Formula	Symmetry	Method	Unit cell dimension a [Å]	Unit-cell parameter b [Å]	Lattice constant c [Å]	Theoretical density [g/cc]	Average nearest-neighbor distance [Å]	Minimum distance from Al to its nearest neighbors [Å]
Al6PAs3Sb2	Pmm2	DFT (LDA)	4.089	4.089	17.24	3.809	2.484	2.406